Calculated properties

clean TiN(100), reaction [C8H17S]* + Ru(EtCp)2 → EtCp* + [C8H17S]Ru(EtCp) (Ru(EtCp)2 = bis(ethylcyclopentadienyl)ruthenium) at a full inhibitor layer of 1-octanethiol (bound by OctSH → C8H17S* + ½ H2; 5.6 per nm²), cell footprint 1.78 nm², gas pressure set to 10 Pa; transition-state theory on optB88-vdW//r2SCAN+rVV10 (remark: not checked against measurements; from a constrained structure, not a true saddle; its electronic state is in doubt; with estimated vibrations); log k (base 10, k in s⁻¹) for the surface reaction from the adsorbed state at 250 °C: -114.5
bare Ru(0001), reaction [C5H14NSi]* + HfCp2Me2 → Me* + [C5H14NSi]Hf(C5H5)2Me* (HfCp2Me2 = bis(cyclopentadienyl)dimethylhafnium) at a full inhibitor layer of (dimethylamino)trimethylsilane (bound by SiMe3(NMe2) → SiC5H14N* + ½ H2; 1.9 per nm²), 1.57 nm² cell, gas at 10 Pa; transition-state theory on optB88-vdW//r2SCAN+rVV10 (remark: not checked against measurements; from a constrained structure, not a true saddle; with estimated vibrations); log k (base 10, k in s⁻¹) for the surface reaction from the adsorbed state at 250 °C: 1.2
(101) face of α-cristobalite (SiO2) bearing 4.9 NH2 groups per square nanometer, reaction N-H* + MoOCl4 → N-MoCl4(OH)*, cell footprint 1.63 nm², gas pressure set to 10 Pa; transition-state theory on HSE06-D3(BJ)//r2SCAN+rVV10 (remark: r2SCAN+rVV10 missed its lab check on sticking probabilities; other bonds change too; the saddle may be that of another motion; the slab has a lower form; the surface is metastable, as it has a lower form; with estimated vibrations); log k (base 10, k in s⁻¹) for the surface reaction from the adsorbed state at 250 °C: -2.8
amorphous Si3N4 with 4.3 NH2 and 4.3 NH per nm², reaction [C2H3O2]* + MoCp2H2 → H* + [C2H3O2]MoH(C5H5)2 (MoCp2H2 = bis(cyclopentadienyl)dihydridomolybdenum) at a full inhibitor layer of acetic acid (bound by AcOH + NH2* → C2H3O2* + NH3; 4.3 per nm²), 1.16 nm² cell, gas at 10 Pa; transition-state theory on optB88-vdW//r2SCAN+rVV10 (remark: not checked against measurements; its edge-sharing tetrahedra may be unusually reactive; one patch of a glass that a learned potential made; the slab has a lower form; with estimated vibrations); log k (base 10, k in s⁻¹) for the surface reaction from the adsorbed state at 250 °C: -18.6
clean Cu(111) surface, reaction TiI4 → TiI3* + I* at a full inhibitor layer of butanethiol (bound by BuSH → C4H9S* + ½ H2; 6.1 per nm²), less one molecule per cell,, cell footprint 1.48 nm², gas pressure set to 10 Pa; transition-state theory on optB88-vdW//r2SCAN+rVV10 (remark: not checked against measurements; an inhibitor lifts off the surface, over an unknown barrier; from a constrained structure, not a true saddle; includes a rearrangement of the surface; other bonds change too; the inhibitors move aside, over an unknown barrier; the top may be a constrained point on the way into the layer; with estimated vibrations); log k (base 10, k in s⁻¹) for the surface reaction from the adsorbed state at 400 °C: -2.5
clean W(110) surface, reaction [C5H7O2]* + MoCp2H2 → H* + [C5H7O2]MoH(C5H5)2* (MoCp2H2 = bis(cyclopentadienyl)dihydridomolybdenum) at a full inhibitor layer of acetylacetone (enol) (bound by Hacac → C5H7O2* + ½ H2; 2.7 per nm²), cell footprint 1.48 nm², gas pressure set to 10 Pa; transition-state theory on rev-vdW-DF2//r2SCAN+rVV10 (remark: not checked against measurements; from a constrained structure, not a true saddle; with estimated vibrations); log k (base 10, k in s⁻¹) for the surface reaction from the adsorbed state at 250 °C: -40.3
hydroxylated (0001) surface of wurtzite ZnO with 5.6 bridging OH groups per nm², reaction Hf(NMe2)4 → Hf(NMe2)3* + NMe2* (Hf(NMe2)4 = tetrakis(dimethylamido)hafnium) at a full inhibitor layer of aniline (bound by aniline + OH* → C6H6N* + H2O; 4.9 per nm²), less one molecule per cell,, cell footprint 1.44 nm², gas pressure set to 10 Pa; transition-state theory on HSE06-D3(BJ)//r2SCAN+rVV10 (remark: not checked against measurements; from a constrained structure, not a true saddle; the polar slab has an unscreened field; with estimated vibrations); log k (base 10, k in s⁻¹) for the surface reaction from the adsorbed state at 250 °C: -32.2
clean Mo(110) surface, reaction [C4H9S]* + Mo(CO)6 → [C4H9S]Mo(CO)5* + CO at a full inhibitor layer of butanethiol (bound by BuSH → C4H9S* + ½ H2; 5.9 per nm²), cell footprint 1.54 nm², gas pressure set to 10 Pa; transition-state theory on optB88-vdW//r2SCAN+rVV10 (remark: not checked against measurements; a structure isn't fully relaxed; from a constrained structure, not a true saddle; with estimated vibrations); log k (base 10, k in s⁻¹) for the surface reaction from the adsorbed state at 250 °C: -42.4